Simulation summary

elpasolite cesium sodium yttrium fluoride in Fm-3m; hybrid DFT (HSE06); E_f -3.5 eV/atom
trigonal BaN2 (barium diazenide) in P3_121; DFT (r2SCAN); E_f -0.7 eV/atom [experimental value: BaN2 (C2/c): formation enthalpy = -41 kcal/mol (298 K)]
cubic CsNbMoN4 in F-43m; DFT (r2SCAN); E_f -0.7 eV/atom
hexagonal WSe2 (tungsten(IV) selenide) in P-6m2; r²SCAN+D4; E_f -0.6 eV/atom [experimental value: WSe2 (P63/mmc): formation enthalpy = -190.2 kJ/mol (298.15 K, third-law evaluation of vapour pressures at 1173-1423 K, uncertainty 10 kJ/mol, Knudsen effusion)]
tetragonal Cd2GeSe4 in I-4; r²SCAN+rVV10; E_f -0.6 eV/atom
rhombohedral La2Hg6Cd8Zn3 in R-3m; DFT (r2SCAN); E_f -0.2 eV/atom
tetragonal LiNi2MnO4 in I4/mmm; r²SCAN+U; E_f -1.7 eV/atom
hexagonal LiPtTe in P6_3mc; DFT (r2SCAN); E_f -0.6 eV/atom
orthorhombic K2Au in Pnma; DFT (r2SCAN); E_f -0.2 eV/atom
rhombohedral NaIrTe2 in R-3m; r²SCAN+rVV10; E_f -0.5 eV/atom
CsSmSe2 in R-3m; r²SCAN+rVV10; E_f -2.0 eV/atom
tetragonal Rb2CuAuCl6 in I4/mmm; r²SCAN+rVV10; E_f -1.4 eV/atom